Simulation summary

formula	system	functional	remark	result
initially bare CoSi2(111), ending in a Si-Co-Si trilayer, after adsorbing 24.6 H per nm²	removal of one surface atom as CoH(g), 1.10 nm² cell	r2SCAN+rVV10	not checked against measurements; a rebuilt layer, which a real surface needn't reach; an upper bound	ΔE_removal at the most favorable site found, with any ligands drawn from the surface 4.57 eV
adsorbate-free Cu(111) against model SiOCH (methylated a-SiO2, 2.8 Si-bound CH3 and 1.4 OH per square nanometre)	initial uptake of (cyclopentadienyl)tris(dimethylamido)hafnium with no inhibitor, precursor at 10 Pa	transition-state theory on rev-vdW-DF2//r2SCAN+rVV10 (no better than guessing on published processes)	this method missed its lab check on sticking probabilities; first steps on ideal surfaces, not a film's selectivity; one patch of a glass that a learned potential made; the slab may have a lower form; this approach missed its lab check on selectivity; uptake on Cu(111) may be too high	log10 of the ratio of the uptake rate on Cu(111) to that on SiOCH at 150 °C -1.6; log10 of the ratio of the uptake rate on Cu(111) to that on SiOCH at 250 °C -2.3; log10 of the ratio of the uptake rate on Cu(111) to that on SiOCH at 350 °C -2.1
the aqueous oxidation of the Ge-H bond of Ge(SiH3)3-H (a cluster model of SiGe) by H2O2	3 further explicit waters, etchant at 1 mol/L, one-step oxidation	ωB97M-V/SMD//B3LYP-D4	this method missed its lab check	free energy of the pre-reaction complex with respect to the isolated reactants at 25 °C 29.6 kJ/mol; free energy of the product complex with respect to the isolated reactants at 25 °C -326.6 kJ/mol
amorphous In-Ga-Zn oxide (In:Ga:Zn = 3:1:2)	Zn atom (bonded to 4 O at 1.96 to 2.07 Å), defect-free, quenched sample 3	r2SCAN with semicore states	such values missed their lab check; a learned potential made the glass	C_Q (e²qQ/h) of ⁶⁷Zn 19.9 MHz